Calculated properties

Y₆Cu₁₆Al₇ (space group Fm3̄m), H in an interstitial position
functional: r2SCAN
binding energy of a single interstitial H atom: 1.20 eV
excess volume of the cell with one added H atom over the pristine cell: -3.4 Å3
change in total magnetic moment of the cell on adding one H atom: -0.76 μ_B

(130)-oriented Cs₂Rb₂PdTe₂Cl₂ surface (space group Pbam)
functional: r2SCAN+rVV10
specific surface energy: 0.41 J/m^2

HgMoSe₂ (space group P6̄m2)
functional: r2SCAN+rVV10
V/N: 22.4 Å^3/atom

Ta₄PdPb (space group P4/nmm)
functional: r2SCAN+rVV10
magnetic moment per atom: 0.00 μ_B/atom

SrPdO₃ (space group Pnma)
functional: the study of doping limits (r2SCAN, against HSE06's band edges)
p-type doping limit above the VBM: 0.66 eV
n-type dopability limit below the conduction-band minimum (CBM): -0.75 eV

BaIrIn₆ (space group P4/mmm)
functional: r2SCAN
magnetic moment per atom: 0.00 μ_B/atom

Li₂ZnGeS₄ (space group Pmn2₁)
functional: r2SCAN
rigidity modulus: 21 GPa
elastic modulus (E): 55 GPa

Ca₅Al₂Si₂N₈ (space group Pbcn)
functional: r2SCAN
V/N: 12.9 Å^3/atom